Relaxed structures from a DFT study of NbCl5 adsorbed on Si-terminated NbSi2(10-12) precovered with 13.7 Si per nm²

They can include metastable forms and reference structures, such as a clean host or a free molecule. Learned potentials proposed many of the starting structures, and made any amorphous part.

A slab (Cl5Nb28Si81), relaxed in rev-vdW-DF2 with the first 45 atoms held:
114
Lattice="14.3393 0 0 -4.658 10.7008 0 0 0 27.5" pbc="T T F"
Si 10.837 1.617 6
Si 6.56 2.243 6.037
Si -0.275 5.184 6
Si 9.787 5.81 6.037
Si 2.952 8.751 6
Si -1.325 9.377 6.037
Si 13.782 0.504 6.487
Si 2.67 4.071 6.487
Si 5.897 7.638 6.487
Nb 8.364 0.541 6.881
Si 4.105 1.081 6.863
Nb 11.592 4.108 6.881
Si 7.332 4.648 6.863
Nb 0.479 7.674 6.881
Si 10.559 8.215 6.863
Nb 0.284 2.986 7.313
Nb 3.511 6.553 7.313
Nb 6.738 10.12 7.313
Nb 1.702 0.082 7.744
Nb 4.929 3.648 7.744
Nb 8.156 7.215 7.744
Si 9.119 3.031 7.763
Si -1.993 6.598 7.763
Si 1.234 10.165 7.763
Si 12.238 1.901 8.138
Si 1.126 5.468 8.138
Si 4.353 9.035 8.138
Si 6.803 2.023 8.588
Si 2.526 2.649 8.626
Si 10.03 5.59 8.588
Si 5.753 6.216 8.626
Si -1.082 9.157 8.588
Si 8.981 9.783 8.626
Si 9.748 0.911 9.076
Si -1.364 4.478 9.076
Si 1.863 8.045 9.076
Nb 4.331 0.947 9.47
Si 0.071 1.487 9.451
Nb 7.558 4.514 9.47
Si 3.298 5.054 9.451
Nb 10.785 8.081 9.47
Si 6.525 8.621 9.451
Nb 10.589 3.393 9.901
Nb -0.523 6.96 9.901
Nb 2.704 10.526 9.901
Nb 11.997 0.479 10.345
Si 5.08 3.429 10.307
Nb 0.888 4.07 10.348
Si 8.325 7.013 10.324
Nb 4.113 7.636 10.323
Si -2.812 10.552 10.318
Si 8.21 2.273 10.702
Si 11.465 5.843 10.702
Si 0.309 9.428 10.699
Si 12.856 3.055 11.127
Si 5.943 5.975 11.134
Si 2.787 2.441 11.174
Si 1.729 6.639 11.162
Si 9.239 9.546 11.17
Si 4.931 10.169 11.21
Si 9.007 4.888 11.593
Si -2.136 8.412 11.65
Si 5.748 1.347 11.672
Nb 0.31 1.319 12.127
Si 10.402 1.916 12.109
Nb 3.542 4.964 12.07
Si -0.745 5.506 12.115
Nb 6.754 8.473 12.12
Si 2.484 9.03 12.104
Nb 3.333 0.238 12.417
Nb 6.579 3.793 12.403
Nb 9.772 7.341 12.506
Si 1.248 3.775 12.88
Nb 11.197 4.437 12.928
Si 4.236 7.504 12.924
Nb 0.082 8.039 12.919
Si 12.161 0.195 12.964
Nb 7.998 0.864 12.986
Si 7.474 6.145 13.063
Si 4.272 2.693 13.257
Si -3.546 9.679 13.343
Si 12.781 2.535 13.489
Si 8.846 3.33 13.537
Si 0.993 10.447 13.55
Si 1.706 6.032 13.671
Si -2.222 6.806 13.749
Si 5.34 10.151 13.847
Si 8.457 8.668 14.359
Si 1.514 1.965 14.489
Si 4.344 5.65 14.535
Si 6.06 7.684 14.602
Si 13.958 0.286 14.743
Si -1.539 9.774 14.748
Si 6.766 4.785 14.933
Si 8.803 6.273 15.143
Si 3.745 1.363 15.216
Si 1.435 7.869 15.209
Si 3.186 9.569 15.227
Si -1.746 4.05 15.331
Si 0.764 4.212 15.271
Si 6.605 0.829 15.547
Si 8.71 1.932 15.476
Si 10.019 4.199 15.521
Si -1.001 7.679 15.639
Si 2.441 5.831 16.142
Si 12.687 1.753 16.163
Si 5.257 9.161 16.299
Si 10.561 0.743 16.395
Cl 8.783 9.955 17.998
Cl 10.611 1.258 18.545
Cl 1.437 1.69 18.51
Nb 13.522 1.484 18.737
Cl -1.252 3.769 18.731
Cl 12.895 1.053 20.91

A slab (Cl5Nb28Si81), relaxed in rev-vdW-DF2 with the first 45 atoms held:
114
Lattice="14.3393 0 0 -4.658 10.7008 0 0 0 27.5" pbc="T T F"
Si 10.837 1.617 6
Si 6.56 2.243 6.037
Si -0.275 5.184 6
Si 9.787 5.81 6.037
Si 2.952 8.751 6
Si -1.325 9.377 6.037
Si 13.782 0.504 6.487
Si 2.67 4.071 6.487
Si 5.897 7.638 6.487
Nb 8.364 0.541 6.881
Si 4.105 1.081 6.863
Nb 11.592 4.108 6.881
Si 7.332 4.648 6.863
Nb 0.479 7.674 6.881
Si 10.559 8.215 6.863
Nb 0.284 2.986 7.313
Nb 3.511 6.553 7.313
Nb 6.738 10.12 7.313
Nb 1.702 0.082 7.744
Nb 4.929 3.648 7.744
Nb 8.156 7.215 7.744
Si 9.119 3.031 7.763
Si -1.993 6.598 7.763
Si 1.234 10.165 7.763
Si 12.238 1.901 8.138
Si 1.126 5.468 8.138
Si 4.353 9.035 8.138
Si 6.803 2.023 8.588
Si 2.526 2.649 8.626
Si 10.03 5.59 8.588
Si 5.753 6.216 8.626
Si -1.082 9.157 8.588
Si 8.981 9.783 8.626
Si 9.748 0.911 9.076
Si -1.364 4.478 9.076
Si 1.863 8.045 9.076
Nb 4.331 0.947 9.47
Si 0.071 1.487 9.451
Nb 7.558 4.514 9.47
Si 3.298 5.054 9.451
Nb 10.785 8.081 9.47
Si 6.525 8.621 9.451
Nb 10.589 3.393 9.901
Nb -0.523 6.96 9.901
Nb 2.704 10.526 9.901
Nb 12 0.485 10.319
Si 5.089 3.433 10.326
Nb 0.883 4.056 10.336
Si 8.326 7.002 10.329
Si -2.809 10.553 10.309
Nb 4.117 7.639 10.376
Si 8.202 2.276 10.72
Si 11.453 5.84 10.716
Si 0.308 9.431 10.686
Si 9.256 9.555 11.149
Si 2.79 2.439 11.168
Si 12.845 3.062 11.16
Si 5.955 5.968 11.154
Si 1.73 6.639 11.171
Si 4.941 10.17 11.183
Si 9.007 4.842 11.622
Si -2.129 8.419 11.644
Si 5.745 1.338 11.68
Nb 0.311 1.328 12.115
Si 10.379 1.917 12.132
Nb 3.505 4.937 12.062
Si -0.742 5.479 12.106
Nb 6.768 8.497 12.139
Si 2.461 9.02 12.051
Nb 3.321 0.228 12.404
Nb 6.576 3.8 12.463
Nb 9.797 7.354 12.508
Si 12.25 0.198 12.87
Si 1.212 3.733 12.871
Nb 0.09 8.014 12.872
Nb 7.976 0.835 12.953
Nb 11.183 4.452 12.961
Si 7.506 6.178 13.037
Si 4.343 7.436 13.012
Si 4.271 2.672 13.272
Si -3.554 9.702 13.34
Si 0.968 10.396 13.542
Si 12.726 2.478 13.56
Si 8.838 3.23 13.647
Si 1.614 5.937 13.664
Si -2.175 6.796 13.697
Si 5.424 10.219 13.842
Si 8.463 8.751 14.308
Si 1.531 1.94 14.486
Si 4.333 5.385 14.511
Si 6.268 7.593 14.683
Si 3.379 9.126 14.747
Si -1.522 9.732 14.708
Si 13.955 0.345 14.772
Si 6.72 5.015 14.997
Si 9.403 6.464 14.98
Si 3.736 1.325 15.209
Si 1.396 7.761 15.2
Si 0.708 4.139 15.323
Si 12.533 3.9 15.444
Si 8.615 1.684 15.542
Si 10.032 4.136 15.516
Si 6.676 0.236 15.553
Si -0.991 7.643 15.6
Si 10.661 0.525 15.957
Si 2.439 5.721 16.122
Si 5.205 9.002 16.295
Si 12.742 1.633 16.426
Cl 10.616 6.99 16.778
Cl 7.653 2.775 17.188
Nb 8.187 5.61 17.172
Cl 7.794 7.848 17.828
Cl 5.941 5.285 17.965
Cl 9.402 4.79 18.995

A slab (Cl5Nb28Si81), relaxed in rev-vdW-DF2 with the first 45 atoms held:
114
Lattice="14.3393 0 0 -4.658 10.7008 0 0 0 27.5" pbc="T T F"
Si 10.837 1.617 6
Si 6.56 2.243 6.037
Si -0.275 5.184 6
Si 9.787 5.81 6.037
Si 2.952 8.751 6
Si -1.325 9.377 6.037
Si 13.782 0.504 6.487
Si 2.67 4.071 6.487
Si 5.897 7.638 6.487
Nb 8.364 0.541 6.881
Si 4.105 1.081 6.863
Nb 11.592 4.108 6.881
Si 7.332 4.648 6.863
Nb 0.479 7.674 6.881
Si 10.559 8.215 6.863
Nb 0.284 2.986 7.313
Nb 3.511 6.553 7.313
Nb 6.738 10.12 7.313
Nb 1.702 0.082 7.744
Nb 4.929 3.648 7.744
Nb 8.156 7.215 7.744
Si 9.119 3.031 7.763
Si -1.993 6.598 7.763
Si 1.234 10.165 7.763
Si 12.238 1.901 8.138
Si 1.126 5.468 8.138
Si 4.353 9.035 8.138
Si 6.803 2.023 8.588
Si 2.526 2.649 8.626
Si 10.03 5.59 8.588
Si 5.753 6.216 8.626
Si -1.082 9.157 8.588
Si 8.981 9.783 8.626
Si 9.748 0.911 9.076
Si -1.364 4.478 9.076
Si 1.863 8.045 9.076
Nb 4.331 0.947 9.47
Si 0.071 1.487 9.451
Nb 7.558 4.514 9.47
Si 3.298 5.054 9.451
Nb 10.785 8.081 9.47
Si 6.525 8.621 9.451
Nb 10.589 3.393 9.901
Nb -0.523 6.96 9.901
Nb 2.704 10.526 9.901
Si 5.078 3.43 10.308
Nb 0.886 4.066 10.348
Si 8.325 7.018 10.324
Nb 4.115 7.634 10.318
Si -2.818 10.552 10.319
Nb 12.001 0.483 10.354
Si 8.216 2.276 10.697
Si 11.472 5.847 10.695
Si 0.31 9.431 10.692
Si 5.946 5.984 11.143
Si 2.775 2.435 11.187
Si 12.85 3.06 11.155
Si 1.73 6.64 11.158
Si 9.242 9.542 11.182
Si 4.938 10.166 11.208
Si 8.994 4.894 11.589
Si -2.142 8.42 11.646
Si 5.738 1.354 11.673
Si 10.414 1.905 12.106
Nb 3.543 4.963 12.062
Si -0.73 5.508 12.1
Nb 6.766 8.477 12.136
Si 2.487 9.025 12.107
Nb 0.297 1.328 12.161
Nb 3.339 0.222 12.391
Nb 6.568 3.797 12.411
Nb 9.788 7.321 12.498
Si 1.255 3.787 12.885
Nb 11.196 4.451 12.912
Si 4.246 7.507 12.921
Nb 0.078 8.04 12.903
Si 12.183 0.222 12.993
Nb 7.985 0.855 12.955
Si 7.489 6.141 13.08
Si 4.251 2.685 13.258
Si -3.552 9.679 13.344
Si 8.873 3.306 13.502
Si 0.981 10.443 13.535
Si 12.793 2.602 13.588
Si 1.708 6.048 13.653
Si -2.207 6.796 13.766
Si 5.353 10.177 13.853
Si 8.49 8.597 14.395
Si 4.35 5.654 14.525
Si 1.372 2.052 14.602
Si 6.062 7.704 14.613
Si -1.559 9.792 14.74
Si 13.97 0.237 14.783
Si 6.732 4.802 14.951
Si 3.625 1.4 15.196
Si 8.82 6.222 15.161
Si 1.441 7.872 15.197
Si 3.178 9.581 15.197
Si 0.708 4.332 15.282
Si -1.75 4.465 15.274
Si 8.586 1.925 15.38
Si 6.526 0.8 15.534
Si 10.061 4.178 15.509
Si -0.982 7.702 15.644
Si 12.493 1.89 15.972
Si 2.466 5.853 16.125
Si 10.443 0.796 16.312
Si 5.223 9.184 16.317
Nb 11.662 3.938 17.756
Cl 13.448 1.783 17.922
Cl -0.549 5.031 17.989
Cl 10.461 5.964 17.958
Cl 10.188 1.833 18.306
Cl 11.697 3.877 20.135

A slab (Cl5Nb28Si81), relaxed in rev-vdW-DF2 with the first 45 atoms held:
114
Lattice="14.3393 0 0 -4.658 10.7008 0 0 0 27.5" pbc="T T F"
Si 10.837 1.617 6
Si 6.56 2.243 6.037
Si -0.275 5.184 6
Si 9.787 5.81 6.037
Si 2.952 8.751 6
Si -1.325 9.377 6.037
Si 13.782 0.504 6.487
Si 2.67 4.071 6.487
Si 5.897 7.638 6.487
Nb 8.364 0.541 6.881
Si 4.105 1.081 6.863
Nb 11.592 4.108 6.881
Si 7.332 4.648 6.863
Nb 0.479 7.674 6.881
Si 10.559 8.215 6.863
Nb 0.284 2.986 7.313
Nb 3.511 6.553 7.313
Nb 6.738 10.12 7.313
Nb 1.702 0.082 7.744
Nb 4.929 3.648 7.744
Nb 8.156 7.215 7.744
Si 9.119 3.031 7.763
Si -1.993 6.598 7.763
Si 1.234 10.165 7.763
Si 12.238 1.901 8.138
Si 1.126 5.468 8.138
Si 4.353 9.035 8.138
Si 6.803 2.023 8.588
Si 2.526 2.649 8.626
Si 10.03 5.59 8.588
Si 5.753 6.216 8.626
Si -1.082 9.157 8.588
Si 8.981 9.783 8.626
Si 9.748 0.911 9.076
Si -1.364 4.478 9.076
Si 1.863 8.045 9.076
Nb 4.331 0.947 9.47
Si 0.071 1.487 9.451
Nb 7.558 4.514 9.47
Si 3.298 5.054 9.451
Nb 10.785 8.081 9.47
Si 6.525 8.621 9.451
Nb 10.589 3.393 9.901
Nb -0.523 6.96 9.901
Nb 2.704 10.526 9.901
Nb 12.003 0.481 10.322
Si 5.079 3.428 10.307
Nb 0.893 4.062 10.324
Si 8.326 7.014 10.33
Nb 4.113 7.633 10.33
Si -2.808 10.551 10.315
Si 8.212 2.273 10.703
Si 11.468 5.839 10.707
Si 0.314 9.43 10.694
Si 12.86 3.058 11.113
Si 5.941 5.977 11.145
Si 2.777 2.448 11.197
Si 1.726 6.641 11.172
Si 9.243 9.549 11.174
Si 4.932 10.168 11.195
Si 9.007 4.886 11.608
Si -2.144 8.411 11.648
Si 5.748 1.339 11.676
Nb 0.319 1.331 12.121
Si 10.424 1.891 12.13
Nb 3.541 4.955 12.056
Si 2.477 9.043 12.104
Si -0.726 5.493 12.151
Nb 6.743 8.494 12.173
Nb 3.335 0.232 12.405
Nb 6.585 3.787 12.395
Nb 9.767 7.341 12.51
Si 12.241 0.204 12.904
Si 1.184 3.824 12.87
Nb 11.204 4.442 12.945
Si 4.195 7.469 12.938
Nb 0.068 8.046 12.909
Nb 7.995 0.853 12.968
Si 7.464 6.148 13.091
Si 4.281 2.693 13.258
Si -3.547 9.677 13.357
Si 12.803 2.551 13.468
Si 8.853 3.295 13.538
Si 0.992 10.438 13.567
Si 1.665 6.009 13.654
Si -2.224 6.811 13.747
Si 5.379 10.182 13.847
Si 8.481 8.654 14.395
Si 1.465 2.046 14.497
Si 4.332 5.581 14.531
Si 5.985 7.678 14.623
Si -1.537 9.781 14.74
Si 13.977 0.303 14.756
Si 6.742 4.748 14.929
Si 3.684 1.384 15.197
Si 8.755 6.248 15.193
Si 1.412 7.866 15.189
Si 3.253 9.482 15.217
Si 12.565 3.946 15.384
Si 6.652 0.741 15.549
Si 8.736 1.916 15.513
Si 10.016 4.184 15.523
Si -1.016 7.688 15.641
Si 0.715 4.034 15.73
Si 10.608 0.521 15.936
Si 2.402 5.829 16.082
Si 12.672 1.661 16.247
Si 5.2 9.024 16.499
Cl -4.099 10.493 17.781
Cl 0.726 3.307 17.878
Nb 13.396 1.274 18.815
Cl 11.732 2.908 18.938
Cl 7.402 10.292 19.591
Cl 0.348 1.873 20.627

A slab (Cl5Nb28Si81), relaxed in rev-vdW-DF2 with the first 45 atoms held:
114
Lattice="14.3393 0 0 -4.658 10.7008 0 0 0 27.5" pbc="T T F"
Si 10.837 1.617 6
Si 6.56 2.243 6.037
Si -0.275 5.184 6
Si 9.787 5.81 6.037
Si 2.952 8.751 6
Si -1.325 9.377 6.037
Si 13.782 0.504 6.487
Si 2.67 4.071 6.487
Si 5.897 7.638 6.487
Nb 8.364 0.541 6.881
Si 4.105 1.081 6.863
Nb 11.592 4.108 6.881
Si 7.332 4.648 6.863
Nb 0.479 7.674 6.881
Si 10.559 8.215 6.863
Nb 0.284 2.986 7.313
Nb 3.511 6.553 7.313
Nb 6.738 10.12 7.313
Nb 1.702 0.082 7.744
Nb 4.929 3.648 7.744
Nb 8.156 7.215 7.744
Si 9.119 3.031 7.763
Si -1.993 6.598 7.763
Si 1.234 10.165 7.763
Si 12.238 1.901 8.138
Si 1.126 5.468 8.138
Si 4.353 9.035 8.138
Si 6.803 2.023 8.588
Si 2.526 2.649 8.626
Si 10.03 5.59 8.588
Si 5.753 6.216 8.626
Si -1.082 9.157 8.588
Si 8.981 9.783 8.626
Si 9.748 0.911 9.076
Si -1.364 4.478 9.076
Si 1.863 8.045 9.076
Nb 4.331 0.947 9.47
Si 0.071 1.487 9.451
Nb 7.558 4.514 9.47
Si 3.298 5.054 9.451
Nb 10.785 8.081 9.47
Si 6.525 8.621 9.451
Nb 10.589 3.393 9.901
Nb -0.523 6.96 9.901
Nb 2.704 10.526 9.901
Si 5.085 3.425 10.318
Si 8.337 7.015 10.329
Nb 4.111 7.63 10.3
Si -2.819 10.544 10.311
Nb 11.989 0.485 10.366
Nb 0.889 4.074 10.352
Si 8.212 2.296 10.689
Si 11.464 5.84 10.718
Si 0.32 9.419 10.701
Si 2.778 2.445 11.148
Si 5.933 5.969 11.127
Si 12.854 3.044 11.167
Si 1.732 6.64 11.176
Si 9.233 9.558 11.181
Si 4.933 10.19 11.171
Si 9.015 4.871 11.618
Si 5.725 1.336 11.661
Si -2.133 8.405 11.666
Nb 0.324 1.33 12.108
Si 10.365 1.936 12.095
Nb 3.541 4.946 12.073
Si -0.74 5.5 12.127
Nb 6.745 8.501 12.103
Si 2.52 9.056 12.16
Nb 3.318 0.234 12.375
Nb 6.572 3.801 12.436
Nb 9.767 7.347 12.531
Nb 7.959 0.942 12.887
Si 1.201 3.768 12.914
Nb 11.22 4.428 12.941
Si 4.239 7.481 12.879
Nb 0.095 8.026 12.937
Si 7.464 6.177 13.024
Si 11.993 0.19 13.097
Si 4.226 2.645 13.286
Si -3.569 9.703 13.333
Si 12.854 2.491 13.578
Si 8.854 3.329 13.61
Si 0.964 10.406 13.565
Si 1.715 6.03 13.709
Si -2.212 6.789 13.754
Si 5.002 9.912 13.762
Si 8.432 8.791 14.342
Si 1.885 1.854 14.376
Si 4.315 5.664 14.532
Si 6.012 7.642 14.602
Si -0.182 0.47 14.764
Si -1.509 9.856 14.755
Si 6.788 4.92 14.926
Si 8.963 6.233 15.036
Si 6.72 1.059 15.242
Si 0.872 4.138 15.312
Si 1.34 7.883 15.291
Si 4.124 1.273 15.402
Si -1.645 3.981 15.421
Si 10.992 0.625 15.531
Si 10.16 4.177 15.524
Si 8.999 1.928 15.62
Si -1.074 7.715 15.652
Si 2.88 9.617 16.118
Si 2.439 5.853 16.15
Si 5.285 9.261 16.206
Si 12.939 1.714 16.432
Cl 4.651 1.566 17.711
Nb 7.251 1.497 17.78
Cl 7.296 3.826 17.775
Cl 2.191 9.585 18.199
Cl 9.493 1.047 18.496
Cl 6.747 1.571 20.1
